Simulation summary

- Mg5HgGa2 (I4/mcm): DFT (r2SCAN) density 4.68 g/cm3, E_coh 1.96 eV per atom, density of states at the Fermi level 0.361 per eV per atom
- CaHgO2 (Cmcm): r2SCAN0 magnetic moment per atom 0.00 μB per atom
- tetragonal ordered CdSn₀.₅Ge₀.₅P₂ (#82): r2SCAN's bands fitted to HSE06's (with spin-orbit coupling) bandgap of the input band structure (HSE06 with SOC) 1.44 eV
- monoclinic ordered W₀.₅Mo₀.₅O₃ (#6): r2SCAN+rVV10 bulk modulus K 70 GPa